First-principles data

| formula | space group | case | functional | remark | result | experiment |
|---|---|---|---|---|---|---|
| MgPtZn2 | I4/mmm, No. 139 | - | DFT (r2SCAN) | - | resistivity rise at 300 K 0.35 % per K; resistivity at 77 K 1.6 μΩ cm; resistivity of 8nm wire along best of three axes at 300 K 19 μΩ cm; current weighted mean free path at 300 K 17 nm; Drude lifetime at 300 K 14 fs; electronic thermal conductivity by Wiedemann Franz at 300 K 94 W/(m K) | - |
| CsCdAsO4 | P2_1/m, No. 11 | - | DFT (r2SCAN) | - | rms displacement at 298 K (Cs, a) 0.176 Å; rms displacement at 298 K (Cs, b) 0.146 Å; rms displacement at 298 K (Cs, c) 0.122 Å; rms displacement at 298 K (Cd, a) 0.099 Å; rms displacement at 298 K (Cd, b) 0.124 Å; rms displacement at 298 K (Cd, c) 0.120 Å | - |
| matlockite-type BaHBr | - | absolute temperature 600 K | r²SCAN+rVV10 | - | lattice thermal conductivity 1.5 W/(m K); isotopically pure lattice thermal conductivity 1.5 W/(m K); lattice thermal conductivity in 100 nm grains 1.3 W/(m K); lattice thermal diffusivity 0.99 mm²/s; isochoric heat capacity 1.52 MJ/(m³ K); heat capacity weighted anharmonic linewidth percent of frequency 7.3 | - |
| Mn3TeO8 | P1, No. 1 | - | hybrid DFT (HSE06) | - | electronic permittivity 5.85; refractive index 2.42; birefringence 0.356; reflectance below the gap 0.172; electronic polarisability 18.3 Å³ per formula unit | - |
| calcite-type ZnCO3 | - | - | DFT (r2SCAN) | - | highest phonon frequency 1576 cm-1; highest longitudinal phonon frequency at gamma 1576 cm-1; mean phonon frequency 561 cm-1; Debye temperature of the mean phonon frequency 1077 K; widest phonon gap 307 cm-1; zero point energy 104.4 meV/atom | - |
| Li14P2O3N6 | P-3, No. 147 | - | DFT (r2SCAN) | - | electron Frohlich coupling 1.74; electron polaron binding 156 meV; electron polaron mass 0.92 m_e; hole Frohlich coupling 4.29; hole polaron binding 405 meV; mean longitudinal polar phonon 88 meV | - |
| BaGaWO5 | C2/c | - | r²SCAN+U | has imaginary modes | most imaginary phonon frequency -290 cm-1; highest phonon frequency 834 cm-1 | - |
| β-SrSi2 | - | valence-band holes | r²SCAN with spin–orbit coupling | The undoped crystal's own electrons and holes change the coefficient by 10 μV/K or more up to 10²¹ per cm³ at 300 K, up to 10²¹ at 600 K and up to 10²¹ at 900 K, and the second set's often at heavier doping and lower temperature too. Those values, of which some even have their sign reversed, hang on the overlap, and on giving electrons and holes the same relaxation time. r2SCAN can close a real gap. HSE06 gives these bands no gap | Seebeck coefficient at 900 K (doping 1e+18 per cm³) -3 μV/K; Seebeck coefficient at 900 K (doping 1e+19 per cm³) -3 μV/K; Seebeck coefficient at 900 K (doping 1e+20 per cm³) -2 μV/K; Seebeck coefficient at 900 K (doping 1e+21 per cm³) -1 μV/K | - |
| Ca7NiIr2O12 | R32, No. 155 | absolute temperature 300 K | r²SCAN+U | - | lattice thermal conductivity (a) 1.7 W/(m K); lattice thermal conductivity (b) 1.7 W/(m K); lattice thermal conductivity (c) 2.6 W/(m K) | - |
| hexagonal Gd2O3 | P-3m1, No. 164 | absolute temperature 300 K | DFT (r2SCAN) | - | lattice thermal conductivity (a) 5.1 W/(m K); lattice thermal conductivity (b) 5.1 W/(m K); lattice thermal conductivity (c) 4.8 W/(m K) | Gd2O3 (Ia-3): thermal conductivity 10 W/(m K) |
| Cu2InAlS4 | I-42m, No. 121 | valence-band holes | HSE06 with spin–orbit coupling | - | highest power factor over relaxation time (300 K) 15 ×10¹⁰ W/(m K² s); highest power factor over relaxation time (600 K) 49 ×10¹⁰ W/(m K² s); highest power factor over relaxation time (900 K) 80 ×10¹⁰ W/(m K² s) | - |
| BeGeN2 | Pna2_1, No. 33 | - | DFT (r2SCAN) | - | rms displacement along one axis at 298 K (Be) 0.066 Å; rms displacement along one axis at 298 K (Ge) 0.049 Å; rms displacement along one axis at 298 K (N) 0.057 Å | - |
| CaN2 | I4/mmm, No. 139 | - | DFT (r2SCAN) | - | compliances at 0 K (S11 + S12) 5.70 1/TPa; compliances at 0 K (S13) -0.48 1/TPa; compliances at 0 K (S33) 3.26 1/TPa | - |
| Ta2Co | I4/mcm, No. 140 | - | DFT (r2SCAN) | - | vibrational free energy (50 K) 29 meV/atom; vibrational free energy (100 K) 25 meV/atom; vibrational free energy (200 K) 5 meV/atom; vibrational free energy (298 K) -26 meV/atom; vibrational free energy (600 K) -164 meV/atom; vibrational free energy (1000 K) -406 meV/atom | - |
| B2 SrO | - | - | DFT (r2SCAN) | - | energy above hull 381 meV/atom; cohesive energy 4.91 eV/atom; density 5.76 g/cm³ | SrO (Fm-3m): cohesive energy 240 kcal/mol; SrO (rock-salt, Fm-3m): density 5.1 g/cm³ |
| Ba3Sr2CaTe6 | C2/m, No. 12 | - | HSE06 with spin–orbit coupling | - | undoped Seebeck coefficient (best conducting, 900 K) -307 μV/K; undoped Seebeck coefficient (second, 900 K) -307 μV/K; undoped Seebeck coefficient (third, 900 K) -301 μV/K | - |
| chalcopyrite MgSiAs2 | - | valence-band holes | PBEsol on HSE06 bands with spin–orbit coupling | - | density of states mass of all valleys at 300 K 0.37 m_e; effective density of states at 300 K 0.55 ×10¹⁹ per cm³; modelled Seebeck coefficient at 1e18 per cm3 at 300 K 310 μV/K; modelled highest power factor at 300 K 11 μW/(cm K²); electronic permittivity 8.80; static permittivity 11.1 | - |
| wurtz-stannite Ag2CdSnS4 | - | mobile electrons | r²SCAN with spin–orbit coupling | The undoped crystal's own electrons and holes change the coefficient by 10 μV/K or more up to 10¹⁸ per cm³ at 900 K, and the second set's often at heavier doping and lower temperature too. Those values hang on the gap, and on giving electrons and holes the same relaxation time. r2SCAN usually makes a gap too narrow. HSE06 gives these bands a gap of 1.41 eV | Seebeck coefficient at 300 K (doping 1e+18 per cm³) -249 μV/K; Seebeck coefficient at 300 K (doping 1e+19 per cm³) -93 μV/K; Seebeck coefficient at 300 K (doping 1e+20 per cm³) -27 μV/K | - |
| MgIn2SnO6 | R3, No. 146 | absolute temperature 300 K | DFT (r2SCAN) | - | frequency below which heat is carried in 100 nm grains (50%) 81 cm-1; frequency below which heat is carried in 100 nm grains (90%) 163 cm-1 | - |
| CuCr4O12 | C2, No. 5 | - | r²SCAN+U | - | nearest neighbours (Cr–O) 1.57 Å; nearest neighbours (Cu–O) 2.02 Å | - |
| Ga3AlP4 | I-42m, No. 121 | valence-band holes | r²SCAN with spin–orbit coupling | - | highest power factor over relaxation time (300 K) 17 ×10¹⁰ W/(m K² s); highest power factor over relaxation time (600 K) 46 ×10¹⁰ W/(m K² s); highest power factor over relaxation time (900 K) 82 ×10¹⁰ W/(m K² s) | - |
| Ge2S3 | Pnma | - | r²SCAN+rVV10 | - | vibrational free energy (50 K) 39 meV/atom; vibrational free energy (100 K) 35 meV/atom; vibrational free energy (200 K) 19 meV/atom; vibrational free energy (298 K) -7 meV/atom; vibrational free energy (600 K) -128 meV/atom; vibrational free energy (1000 K) -347 meV/atom | - |
| Zr3AlN | Cmcm | - | DFT (r2SCAN) | - | mean on site force constant (Zr) 187 N/m; mean on site force constant (Al) 122 N/m; mean on site force constant (N) 181 N/m | - |
| NaGdSe2 | R-3m, No. 166 | absolute temperature 300 K | r²SCAN+rVV10 | - | cubic forces at classical thermal displacements percent of harmonic 20; four phonon percent of heat carrying phonons scattering 12; tunnelling percent of conductivity 3 | - |